Computed values

* ZnMgTe₂ (P3m1, no. 156), +1.5% equibiaxial strain in (112̄0): GGA-PBEsol strain normal to the (11-20) plane -1.282 %
* InAgAsI (R3m, no. 160), -3% equibiaxial strain in (112̄0): LDA strain normal to the (11-20) plane 3.025 %